Calculated properties

With PBEsol, we obtain for a (110)-oriented surface of tetragonal Pt<sub>3</sub>AgGa<sub>2</sub> (P4/mmm) (film thickness 8.1 Å) a work function φ of 4.9 eV.

With r2SCAN, we obtain for a (11-20)-oriented surface of trigonal CdHgSSe (P3m1) (film thickness 8.5 Å) a mean NN distance of 2.540 Å, a slab thickness between the outermost nuclei of 7.059 Å and a minimum atomic pair distance r<sub>min</sub> of 2.468 Å.

With HSE06, we obtain for a (11-20)-oriented surface of rhombohedral CdZn<sub>3</sub>Te<sub>4</sub> (R3m) (film thickness 10.9 Å) a specific surface energy of 0.2 J m-2.

With PBEsol+D3(BJ), we obtain for monoclinic RbTlCdSe<sub>2</sub> (C2/m) an effective mass of electrons of 0.59 m₀.

Calculations on tetragonal Rb<sub>2</sub>CuAuCl<sub>2</sub>Br<sub>4</sub> (I4/mmm) with PET-MAD-S 1.6 (machine-learned potential) yield an atomic volume of 30 Å³ per atom.

With r2SCAN+SOC, we obtain for La6SnSb (P4/mmm) an electronic density of states near the Fermi level (within about 0.4 eV) of 1.159 states/eV per atom.

Calculations on TiCo2Ni3Al4 (P4mm) with TM yield an electronic density of states near the Fermi level (within about 0.4 eV) of 0.666 states/eV per atom.

Calculations on rhombohedral Zr<sub>2</sub>GaC (R-3m) with LAK yield an electronic density of states near the Fermi level (within about 0.4 eV) of 0.316 states/eV per atom.

With PBEsol, we obtain for neutral Zr on the Pb site (ZrPb) in hexagonal Zr<sub>5</sub>Pb<sub>3</sub>Se (P6<sub>3</sub>/mcm) (cell size N<sub>atoms</sub> = 36) an electronic density of states near the Fermi level (within about 0.4 eV) of 0.593 states/eV per atom.

Calculations on monoclinic Rb<sub>2</sub>MgZn<sub>2</sub>Se<sub>4</sub> (C2/m) with r2SCAN+rVV10 yield a computed largest E<sub>g</sub> near the Fermi energy of 2.454 eV and a computed highest occupied to lowest unoccupied eigenvalue gap of 2.454 eV.

Calculations on the (001) surface of La4YSe5 (I4/m) (6.0 Å film) with r2SCAN yield an electronic density of states near the Fermi level (within about 0.2 eV) of 0.415 states/eV per atom.

Calculations on tetragonal TaNbMo<sub>2</sub> (P4/mmm) with PET-MAD-S 1.6 (machine-learned potential) yield an atomic volume of 17 Å³ per atom.

Calculations on P substituting for O (site 3 of 3) in Ba4AgAuO6 (Cmcm) (1 in 12) with r2SCAN yield a substitution energy of 4.4 eV.

Calculations on GaI2 (C2) with revM11 yield a computed largest E<sub>g</sub> near the Fermi energy of 8.222 eV and a computed highest occupied to lowest unoccupied eigenvalue gap of 8.222 eV.

With r2SCAN, we obtain for a slab model of the (100) surface of CaMgPd (around 14 Å in thickness) a work function φ of 3.8 eV.

With LDA, we obtain for tetragonal ZrTiCoPd (P4mm) (remark: doubtful: it includes the strain energy of another functional's geometry) a formation enthalpy of -0.5 eV/atom.